Relaxed structures from a DFT study of Zn on Al's site at the As core of the 90° Shockley partial in AlAs (F-43m)

They can include metastable forms and reference structures, such as a clean host or a free molecule. Learned potentials proposed many of the starting structures, and made any amorphous part.

The defect in the dipole's cell (Al287As288Zn, charge -2, net moment 1 μB), relaxed in r2SCAN:
576
Lattice="19.6482 -19.728 0.0167 22.0094 19.728 -0.0284 0 0 16.0645" pbc="T T T"
As 20.439 -16.854 0.025
Al 22.734 -16.024 0.022
As 15.679 -13.561 0.019
As 22.636 -13.56 0.012
Al 18.002 -12.738 0.017
As 10.99 -10.265 0.027
As 17.978 -10.271 0.011
Al 20.3 -9.451 0.007
As 20.341 -6.987 0.004
Al 29.549 -6.202 0.009
Al 8.612 -6.125 0.021
Al 15.716 -6.148 0.001
As 36.279 -3.798 -0.002
As 8.52 -3.668 0.023
As 29.624 -3.74 -0.001
Al 3.818 -2.865 0.022
Al 18.209 -2.869 -0.002
Al 1.127 0.418 0.045
Al 7.934 0.402 0.042
As 35.471 2.82 0.014
As 21.197 2.877 -0.009
Al 37.785 3.697 0.001
Al 16.69 3.76 -0.005
As 30.649 6.126 0.036
As 16.756 6.202 0.001
As 23.638 6.173 -0.004
Al 19.052 7.007 -0.002
Al 25.972 6.986 0.001
Al 32.99 6.967 0.003
As 19.067 9.457 0.005
As 26.002 9.452 0.002
Al 14.458 10.226 0.017
Al 21.369 10.283 -0.002
Al 28.33 10.28 0.012
As 21.325 12.74 0
As 28.3 12.746 -0.002
Al 16.721 13.492 -0.001
Al 23.632 13.566 -0.003
As 23.519 16.023 -0.007
Al 18.883 16.832 -0.008
As 3.46 -0.417 0.091
Al 30.658 3.635 0.051
As 14.43 12.667 0.056
Al 31.948 -2.978 0.206
Al 13.978 0.616 0.25
As 32.51 -0.588 0.701
Al 11.654 0.606 1.361
As 34.772 -0.618 1.785
As 12.259 -3.576 1.861
As 28.838 -0.47 1.902
Al 24.379 0.425 1.922
As 10.971 2.932 1.921
As 16.977 -16.846 2.029
Al 19.286 -16.019 2.031
As 19.174 -13.559 2.023
As 26.067 -13.525 1.992
Al 14.473 -12.769 2.025
Al 21.484 -12.738 2.018
As 14.474 -10.281 2.018
As 21.452 -10.278 2.012
As 28.338 -10.278 1.993
Al 16.81 -9.451 2.02
Al 30.654 -9.521 2.002
Al 9.831 -9.401 2.038
Al 23.759 -9.448 2.009
As 30.644 -7.091 2.004
As 16.855 -6.98 2.022
As 23.79 -6.991 2.004
As 9.843 -6.906 2.027
Al 19.193 -6.161 2.013
Al 26.102 -6.181 1.997
Al 12.192 -6.061 1.956
As 5.036 -3.671 2.037
As 19.33 -3.697 2.015
As 26.198 -3.721 1.986
Al 35.152 -3.042 2.025
Al 21.671 -2.86 1.997
Al 28.51 -2.928 1.99
Al 14.702 -2.817 1.986
As 22.022 -0.409 1.981
Al 17.545 0.411 2.03
Al 39.32 0.425 1.999
As 4.231 2.869 2.009
As 17.77 2.872 2.004
As 24.698 2.877 1.984
Al 34.191 3.566 2.016
Al 20.073 3.707 2.005
Al 27.073 3.671 1.987
Al 6.492 3.755 1.968
Al 13.237 3.796 1.969
As 27.145 6.146 2.004
As 34.147 6.075 2.006
As 13.298 6.23 2.001
As 20.18 6.167 2.007
Al 8.716 7.011 1.956
Al 15.606 6.992 2.009
Al 22.491 6.999 2.007
Al 29.491 6.966 2.044
As 15.612 9.433 2.024
As 22.523 9.461 2.009
As 29.515 9.454 2.023
Al 17.907 10.259 2.015
Al 24.842 10.288 2.01
As 17.865 12.709 2.021
As 24.813 12.752 2.008
Al 20.154 13.55 2.009
Al 27.133 13.593 2.011
As 20.038 16.006 2.004
Al 22.323 16.849 1.998
As 21.998 19.304 2.006
Al 32.939 -6.309 2.109
Al 7.36 -2.793 2.067
As 15.271 -0.422 2.063
Al 4.657 0.423 2.071
As 31.757 2.78 2.124
As 32.896 -3.885 2.234
As 7.036 -0.343 2.187
Al 31.095 0.383 2.405
As 11.796 -0.389 3.677
Al 11.203 -2.761 3.931
As 38.116 -0.425 3.95
Al 27.716 0.404 3.879
Al 35.723 0.396 3.927
As 20.444 -16.853 4.037
Al 22.743 -16.026 4.036
As 15.674 -13.572 4.03
As 22.63 -13.569 4.026
Al 17.999 -12.746 4.029
Al 24.928 -12.744 4.016
As 10.992 -10.279 4.039
As 17.978 -10.281 4.024
As 24.884 -10.292 4.014
Al 20.299 -9.458 4.02
Al 27.188 -9.495 4.004
Al 13.316 -9.406 4.019
As 27.184 -7.057 4.007
As 20.342 -6.996 4.015
As 13.337 -6.913 3.997
Al 29.502 -6.337 4.011
Al 22.659 -6.163 4.009
Al 15.697 -6.125 4.028
Al 8.686 -6.01 4.04
As 29.487 -3.921 3.987
As 15.802 -3.657 4.036
As 22.785 -3.703 4.002
As 8.718 -3.493 4.045
Al 3.793 -2.873 4.035
Al 18.186 -2.852 4.02
Al 25.107 -2.877 3.991
As 3.448 -0.421 4.028
As 25.403 -0.422 3.965
Al 1.124 0.419 4.019
Al 14.093 0.392 4.037
Al 20.92 0.421 4.02
As 28.216 2.835 4.02
As 35.447 2.849 4.014
As 14.326 2.865 3.963
As 21.212 2.875 4.007
As 7.568 3.013 4.002
Al 16.624 3.69 4.003
Al 23.545 3.707 3.998
Al 37.785 3.689 4.001
Al 9.868 3.783 3.951
As 16.723 6.149 4.016
As 9.86 6.228 3.958
As 23.653 6.173 4.008
Al 12.158 7.016 4.004
Al 19.026 6.977 4.014
Al 25.986 6.995 4.011
Al 32.993 6.952 4.021
As 19.052 9.434 4.02
As 12.15 9.45 4.01
As 26.026 9.47 4.014
Al 14.465 10.21 4.041
Al 21.355 10.271 4.017
Al 28.357 10.32 4.024
As 21.314 12.73 4.017
As 28.362 12.808 4.013
Al 16.716 13.51 4.038
Al 23.62 13.558 4.013
As 23.499 16.016 4.007
Al 18.87 16.85 4.003
As 36.271 -3.767 4.068
As 18.578 -0.41 4.077
Al 30.632 3.623 4.125
As 30.647 6.111 4.073
As 14.446 12.639 4.082
Al 31.707 -3.045 4.225
Al 8.054 0.614 4.277
As 31.176 -0.628 4.706
Al 10.373 0.604 5.386
As 28.885 -0.628 5.76
As 10.984 2.938 5.938
As 16.954 -16.855 6.041
Al 19.271 -16.031 6.043
As 19.162 -13.569 6.04
As 26.063 -13.527 6.039
Al 14.508 -12.733 6.041
Al 21.475 -12.749 6.035
As 14.49 -10.257 6.024
As 21.441 -10.287 6.03
As 28.337 -10.28 6.014
Al 23.748 -9.461 6.02
Al 30.648 -9.503 6.036
Al 9.832 -9.41 6.048
Al 16.823 -9.445 6.031
As 30.635 -7.07 6.043
As 16.867 -6.98 6.022
As 23.77 -7.007 6.02
As 9.843 -6.913 6.043
Al 19.202 -6.163 6.023
Al 26.082 -6.215 6.017
Al 12.19 -6.064 6.026
As 26.151 -3.764 6.008
As 5.011 -3.701 6.032
As 19.339 -3.704 6.016
As 12.25 -3.574 6.025
Al 28.466 -3.046 5.99
Al 21.678 -2.867 6.014
Al 7.324 -2.809 6.035
As 34.788 -0.46 5.982
As 22.036 -0.419 6.019
Al 24.357 0.434 5.995
Al 39.286 0.414 5.972
As 4.219 2.874 6.033
As 17.746 2.866 6.016
As 24.683 2.884 6.013
Al 13.271 3.729 5.98
Al 20.063 3.694 6.011
Al 27.044 3.694 6.011
Al 6.49 3.753 6.034
As 13.293 6.18 5.999
As 20.174 6.157 6.019
As 27.137 6.162 6.025
As 34.195 6.152 6.032
Al 8.717 7.005 5.978
Al 15.595 6.976 6.027
Al 22.488 6.988 6.016
As 15.609 9.421 6.049
As 22.52 9.45 6.021
As 29.512 9.46 6.037
Al 17.905 10.251 6.03
Al 24.838 10.274 6.02
As 17.868 12.701 6.039
As 24.803 12.737 6.017
Al 20.152 13.559 6.023
Al 27.121 13.571 6.015
As 20.034 16.019 6.015
Al 22.321 16.857 6.012
As 22.002 19.316 5.992
Al 32.937 -6.29 6.097
Al 35.099 -2.92 6.056
Al 14.664 -2.794 6.063
As 6.756 -0.41 6.106
Al 4.482 0.412 6.071
Al 17.378 0.419 6.069
As 31.935 2.836 6.142
Al 34.274 3.678 6.06
Al 29.484 6.976 6.063
As 32.887 -3.862 6.17
As 14.992 -0.348 6.185
Al 32.513 0.432 6.433
As 10.226 -0.406 7.683
Al 10.839 -2.786 7.939
As 25.552 -0.42 7.943
Al 27.951 0.403 7.9
As 22.63 -13.566 8.043
Al 24.919 -12.706 8.033
As 17.976 -10.274 8.044
As 24.89 -10.259 8.031
Al 20.298 -9.454 8.04
Al 27.201 -9.467 8.022
Al 13.324 -9.434 8.039
As 13.367 -6.957 8.012
As 20.338 -6.99 8.037
As 27.211 -7.02 8.028
Al 15.716 -6.15 8.034
Al 22.658 -6.162 8.031
Al 29.519 -6.238 8.048
As 29.558 -3.793 8.036
As 15.851 -3.693 8.027
As 22.789 -3.699 8.026
Al 3.815 -2.864 8.05
Al 18.212 -2.87 8.03
Al 25.116 -2.865 8.015
As 18.581 -0.427 8.022
As 38.242 -0.428 8.004
Al 20.901 0.422 8.008
Al 35.896 0.357 8.023
As 28.25 2.85 7.996
As 7.631 2.878 8.015
As 21.199 2.875 8.023
As 14.407 3.015 8.014
Al 23.532 3.71 8.02
Al 37.784 3.692 8.036
Al 9.885 3.768 7.952
Al 16.69 3.76 8.028
As 9.856 6.21 7.981
As 16.756 6.201 8.036
As 23.639 6.17 8.028
Al 12.163 6.986 8.008
Al 19.052 7.006 8.03
Al 25.972 6.983 8.035
Al 32.994 6.957 8.049
As 12.156 9.424 8.016
As 26.003 9.45 8.033
As 19.068 9.456 8.036
Al 21.368 10.285 8.029
Al 28.33 10.279 8.045
As 21.324 12.743 8.028
As 28.301 12.745 8.03
Al 16.705 13.519 8.038
Al 23.63 13.568 8.025
As 23.516 16.025 8.017
Al 18.864 16.842 8.025
As 20.432 -16.856 8.053
Al 22.729 -16.028 8.052
As 15.676 -13.565 8.053
Al 18 -12.741 8.051
As 10.99 -10.274 8.061
Al 8.612 -6.126 8.054
As 36.251 -3.764 8.052
As 8.52 -3.669 8.055
As 3.447 -0.416 8.111
Al 1.109 0.414 8.056
Al 7.935 0.402 8.074
As 35.468 2.822 8.056
Al 30.654 3.614 8.124
As 30.654 6.108 8.068
Al 14.456 10.232 8.055
As 14.423 12.674 8.098
Al 31.853 -3.003 8.21
Al 13.978 0.616 8.282
As 32.233 -0.634 8.581
Al 11.654 0.607 9.394
As 12.26 -3.577 9.893
As 26.067 -13.526 10.024
As 21.449 -10.28 10.045
As 28.34 -10.277 10.025
Al 23.755 -9.451 10.043
Al 30.656 -9.516 10.037
As 30.648 -7.087 10.039
As 23.783 -6.995 10.039
Al 19.192 -6.162 10.046
Al 26.094 -6.187 10.034
Al 12.193 -6.062 9.988
As 19.329 -3.698 10.049
As 26.184 -3.728 10.027
Al 21.671 -2.861 10.032
Al 28.493 -2.932 10.039
Al 14.703 -2.817 10.018
As 28.797 -0.476 9.977
As 34.764 -0.52 9.975
As 22.018 -0.411 10.014
Al 24.374 0.423 9.959
Al 39.331 0.419 10.022
As 4.228 2.869 10.039
As 10.971 2.933 9.954
As 17.77 2.87 10.036
As 24.698 2.875 10.018
Al 20.074 3.706 10.036
Al 27.074 3.669 10.03
Al 6.49 3.754 9.999
Al 13.237 3.797 10.001
As 27.146 6.145 10.036
As 34.149 6.063 10.049
As 13.298 6.232 10.034
As 20.181 6.165 10.038
Al 8.716 7.013 9.988
Al 15.605 6.995 10.043
Al 22.492 6.999 10.037
As 22.524 9.461 10.039
Al 17.906 10.263 10.043
Al 24.842 10.289 10.04
As 17.864 12.712 10.045
As 24.812 12.754 10.037
Al 20.153 13.554 10.037
Al 27.132 13.594 10.041
As 20.038 16.008 10.027
Al 22.322 16.849 10.023
As 22.008 19.304 10.024
As 16.973 -16.85 10.064
Al 19.28 -16.023 10.062
As 19.173 -13.562 10.055
Al 14.472 -12.774 10.064
Al 21.482 -12.741 10.051
As 14.474 -10.285 10.053
Al 16.809 -9.453 10.054
Al 9.831 -9.403 10.071
As 16.855 -6.981 10.055
As 9.843 -6.907 10.059
Al 32.931 -6.256 10.141
As 5.034 -3.67 10.066
Al 35.142 -2.921 10.077
Al 7.359 -2.792 10.097
As 15.272 -0.422 10.094
Al 4.649 0.423 10.094
Al 17.547 0.409 10.061
Al 34.202 3.545 10.078
Al 29.494 6.959 10.078
As 15.611 9.437 10.058
As 29.516 9.45 10.052
As 32.889 -3.827 10.247
As 7.03 -0.342 10.215
As 31.767 2.753 10.172
Al 31.073 0.355 10.451
As 11.797 -0.389 11.709
Al 27.688 0.41 11.935
Al 24.928 -12.743 12.048
As 24.886 -10.292 12.047
Al 27.19 -9.492 12.037
As 27.187 -7.055 12.041
As 20.342 -6.995 12.05
As 13.337 -6.912 12.029
Al 29.504 -6.328 12.044
Al 22.658 -6.162 12.045
As 29.502 -3.917 12.023
As 22.783 -3.704 12.04
Al 25.103 -2.878 12.033
Al 11.202 -2.76 11.963
As 25.382 -0.423 12.008
As 38.236 -0.421 12.024
Al 1.129 0.419 12.045
Al 35.867 0.38 11.97
As 14.327 2.864 11.995
As 21.211 2.876 12.04
As 7.567 3.013 12.033
Al 16.624 3.689 12.035
Al 23.544 3.708 12.03
Al 37.784 3.693 12.042
Al 9.868 3.785 11.984
As 16.723 6.148 12.047
As 9.861 6.231 11.991
As 23.653 6.174 12.039
Al 12.158 7.02 12.037
Al 19.027 6.976 12.044
Al 25.986 6.997 12.042
As 19.053 9.432 12.047
As 12.152 9.455 12.044
As 26.025 9.473 12.044
Al 21.356 10.272 12.046
As 21.315 12.73 12.044
As 28.361 12.809 12.043
Al 23.62 13.559 12.042
As 23.5 16.016 12.035
Al 18.888 16.853 12.037
As 20.442 -16.854 12.069
Al 22.741 -16.027 12.067
As 15.683 -13.567 12.066
As 22.631 -13.569 12.058
Al 18.003 -12.743 12.062
As 10.992 -10.277 12.071
As 17.981 -10.278 12.057
Al 20.301 -9.456 12.053
Al 13.315 -9.405 12.052
Al 15.696 -6.124 12.06
Al 8.685 -6.008 12.07
As 36.288 -3.767 12.073
As 15.802 -3.656 12.068
As 8.716 -3.491 12.076
Al 3.793 -2.873 12.064
Al 18.185 -2.853 12.053
As 3.453 -0.42 12.057
As 18.576 -0.41 12.109
Al 14.093 0.391 12.068
Al 20.918 0.421 12.053
As 28.22 2.837 12.056
As 35.468 2.838 12.072
As 30.648 6.108 12.101
Al 32.993 6.952 12.058
Al 14.463 10.229 12.07
Al 28.357 10.32 12.053
As 14.444 12.662 12.105
Al 16.721 13.52 12.06
Al 30.653 3.614 12.183
Al 31.711 -2.994 12.256
Al 8.05 0.614 12.308
As 31.237 -0.592 12.797
Al 10.371 0.604 13.416
As 28.907 -0.62 13.776
As 28.342 -10.274 14.046
Al 26.09 -6.209 14.05
As 26.168 -3.76 14.044
Al 28.483 -3.026 14.017
Al 21.675 -2.865 14.049
As 34.853 -0.485 13.97
Al 24.345 0.439 14.033
Al 39.359 0.42 14.027
As 10.983 2.937 13.97
As 17.746 2.867 14.048
As 24.681 2.888 14.046
Al 13.27 3.728 14.012
Al 20.063 3.695 14.044
Al 27.043 3.699 14.039
As 13.293 6.18 14.03
Al 8.719 7.009 14.011
Al 22.488 6.989 14.047
As 24.802 12.738 14.049
Al 27.121 13.572 14.046
As 20.048 16.01 14.047
Al 22.333 16.854 14.049
As 22.054 19.315 14.044
As 16.965 -16.853 14.081
Al 19.277 -16.027 14.079
As 19.169 -13.564 14.073
As 26.066 -13.524 14.071
Al 14.508 -12.727 14.071
Al 21.48 -12.745 14.068
As 14.493 -10.252 14.057
As 21.446 -10.284 14.063
Al 23.752 -9.457 14.053
Al 30.652 -9.493 14.069
Al 9.831 -9.405 14.077
Al 16.825 -9.441 14.063
As 30.648 -7.058 14.074
As 16.868 -6.978 14.055
As 23.777 -7.003 14.054
As 9.842 -6.91 14.075
Al 32.946 -6.263 14.126
Al 19.202 -6.161 14.057
Al 12.189 -6.062 14.057
As 5.01 -3.701 14.064
As 19.337 -3.703 14.051
As 12.249 -3.573 14.057
Al 35.147 -2.913 14.064
Al 7.322 -2.809 14.067
Al 14.663 -2.794 14.095
As 6.755 -0.409 14.139
As 22.027 -0.418 14.056
Al 4.48 0.413 14.105
Al 17.377 0.419 14.102
As 4.219 2.875 14.066
Al 34.249 3.674 14.085
Al 6.49 3.755 14.067
As 20.174 6.158 14.051
As 27.137 6.168 14.056
As 34.201 6.156 14.064
Al 15.595 6.978 14.056
Al 29.485 6.981 14.089
As 15.609 9.424 14.073
As 22.519 9.451 14.052
As 29.511 9.465 14.067
Al 17.908 10.246 14.057
Al 24.838 10.276 14.052
As 17.875 12.693 14.058
Al 20.159 13.554 14.055
As 32.917 -3.832 14.195
As 14.992 -0.348 14.217
As 31.931 2.832 14.181
Zn 32.644 0.476 14.484
As 10.225 -0.405 15.715
Al 27.956 0.41 15.893
Al 35.952 0.37 15.932
As 13.367 -6.954 16.044
Al 25.12 -2.86 16.041
Al 10.838 -2.785 15.971
As 25.557 -0.415 15.973
As 38.279 -0.434 16.042
Al 20.897 0.425 16.044
As 7.631 2.878 16.047
As 28.251 2.857 16.022
As 14.406 3.015 16.046
Al 9.885 3.767 15.984
As 9.856 6.21 16.013
Al 12.163 6.985 16.039
As 12.157 9.422 16.047
Al 24.924 -12.699 16.065
As 24.901 -10.249 16.063
Al 27.213 -9.451 16.053
Al 13.324 -9.429 16.069
As 27.236 -6.998 16.059
Al 22.661 -6.159 16.062
As 15.85 -3.691 16.06
As 22.794 -3.696 16.057
As 18.578 -0.426 16.057
Al 23.53 3.713 16.052
